PBEsol run on MgAu2F8 (P21/c), Ga substituting for Mg, 1 in 4 (remark: doubtful) finished: net spin magnetization integrated over the cell = 0.294 μ_B, highest spin moment of any atom = 0.027 μ_B
r²SCAN run on M-carbon (C), neutral interstitial lithium, 32-atom supercell finished: net spin magnetization integrated over the cell = 1 μ_B, highest spin moment of any atom = 0.261 μ_B
SOGGA run on wurtz-stannite AgCd₂GaS₄, copper-for-cadmium substitution, 1 out of 8 (remark: doubtful) finished: net spin magnetization integrated over the cell = 0.162 μ_B, highest spin moment of any atom = 0.042 μ_B
r²SCAN run on tetragonal Cu₂CdGeSe₄, molybdenum-for-germanium substitution, 1 out of 5 finished: net spin magnetization integrated over the cell = 2 μ_B, highest spin moment of any atom = 1.441 μ_B
PBEsol run on monoclinic ordered Sn₀.₂₅Ge₀.₅Si₀.₂₅Se₂ (P2), aluminum-for-germanium substitution (site 2 of 2), 1 out of 8 (remark: doubtful: the moment doesn't fit the electron count, so bands are partly filled on this k-mesh) finished: net spin magnetization integrated over the cell = 0.704 μ_B, highest spin moment of any atom = 0.041 μ_B
revM06 run on tetragonal AgFeI₄ (I4̄), neutral silver vacancy, 30-atom supercell (remark: not the ground state) finished: net spin magnetization integrated over the cell = 24 μ_B, highest spin moment of any atom = 3.937 μ_B
HISS run on monoclinic VPd₃Te₈ (C2/m), phosphorus-for-tellurium substitution (site 1 of 3), 1 out of 24 (remark: not the ground state) finished: net spin magnetization integrated over the cell = 7.481 μ_B, highest spin moment of any atom = 2.568 μ_B
vdW-DF-cx run on tetragonal CdIn₂O₄ (I4₁/amd), sodium-for-cadmium substitution, 1 out of 4 finished: net spin magnetization integrated over the cell = 1 μ_B, highest spin moment of any atom = 0.137 μ_B
rVV10 run on GaS (R-3m), Zr substituting for Ga, 1 in 14 finished: net spin magnetization integrated over the cell = 0.992 μ_B, highest spin moment of any atom = 0.379 μ_B
PBEsol run on rhombohedral Bi2Te3 (R-3m), Ta substituting for Bi, 1 in 14 (remark: doubtful: the moment doesn't fit the electron count, so bands are partly filled on this k-mesh) finished: net spin magnetization integrated over the cell = 1.736 μ_B, highest spin moment of any atom = 1.273 μ_B
LDA run on Mg2SeTe (Cm), Ga substituting for Mg (site 4 of 4), 1 in 16 (remark: doubtful: the moment doesn't fit the electron count, so bands are partly filled on this k-mesh) finished: net spin magnetization integrated over the cell = 0.883 μ_B, highest spin moment of any atom = 0.287 μ_B
r²SCAN run on M'-type GdTaO₄, cadmium-for-gadolinium substitution, 1 out of 4 finished: net spin magnetization integrated over the cell = 22 μ_B, highest spin moment of any atom = 6.926 μ_B
HLE17 run on rhombohedral CaMgTi₂O₆ (R3), silver-for-magnesium substitution, 1 out of 4 finished: net spin magnetization integrated over the cell = 1 μ_B, highest spin moment of any atom = 0.320 μ_B
PBEsol run on tetragonal RbK₂TeH (P4/mmm), arsenic-for-tellurium substitution, 1 out of 8 finished: net spin magnetization integrated over the cell = 1 μ_B, highest spin moment of any atom = 0.682 μ_B
PBEsol run on MgZnGa4O8 (R3m), Cd substituting for Ga (4-fold site), 1 in 16 (remark: doubtful: the moment doesn't fit the electron count, so bands are partly filled on this k-mesh) finished: net spin magnetization integrated over the cell = 0.887 μ_B, highest spin moment of any atom = 0.047 μ_B
MVS run on Rb2SrCaAs2 (P-4m2), neutral Ca vacancy, 24-atom cell finished: net spin magnetization integrated over the cell = 2 μ_B, highest spin moment of any atom = 0.194 μ_B
r2SCAN+D3(BJ)-ATM run on triclinic Cs₂Li₂TiO₄ (P1̄), neutral lithium vacancy (4-fold site), 36-atom supercell finished: net spin magnetization integrated over the cell = 1 μ_B, highest spin moment of any atom = 0.214 μ_B
PBEsol+SOC run on rhombohedral BaTiO₃, chromium-for-titanium substitution, 25% Cr-doped finished: net spin magnetization integrated over the cell = 2 μ_B, highest spin moment of any atom = 1.786 μ_B, maximum absolute m_orb over all atomic sites = 0.090 μ_B
r2SCAN+rVV10 run on Ru2Ge3 (P-4c2), Fe substituting for Ge (5-fold site), 1 in 24 (remark: doubtful: the moment doesn't fit the electron count, so bands are partly filled on this k-mesh) finished: net spin magnetization integrated over the cell = 4.444 μ_B, highest spin moment of any atom = 3.514 μ_B
r2SCAN+rVV10 run on orthorhombic ordered Sc₀.₄In₀.₄Ga₀.₂N (Immm), cadmium-for-scandium substitution, 1 out of 6 finished: net spin magnetization integrated over the cell = 0.958 μ_B, highest spin moment of any atom = 0.137 μ_B
r²SCAN run on orthorhombic Mg₃V₂O₈ (Cmce), titanium-for-magnesium substitution (site 2 of 2), 1 out of 6 finished: net spin magnetization integrated over the cell = 2 μ_B, highest spin moment of any atom = 0.627 μ_B
r²SCAN run on CsMnO6At (P312), neutral Cu interstitial, 27-atom cell finished: net spin magnetization integrated over the cell = 8 μ_B, highest spin moment of any atom = 2.697 μ_B
HSE06 run on CaV2O5 (Pmmn), Sc substituting for V, 1 in 8 finished: net spin magnetization integrated over the cell = 0.000 μ_B, highest spin moment of any atom = 0.999 μ_B
PBEsol run on L12 VPd₃, rhodium-for-vanadium substitution, 1 out of 8 (remark: doubtful) finished: net spin magnetization integrated over the cell = 7.723 μ_B